Simulation summary

According to PBEsol, a Sn(Si) center in orthorhombic NiSi (Pnma, No. 62) (remark: not checked against measurements) has a formation energy relative to the most stable Sn site in the extreme Ni-rich limit, where a native defect has zero formation energy of 0.00 eV, a formation energy relative to the most stable Sn site in the extreme Si-rich limit, where a native defect has zero formation energy of 0.00 eV and a defect formation energy relative to the lowest-energy Sn site, with chemical potentials halfway between their extremes of 0.00 eV.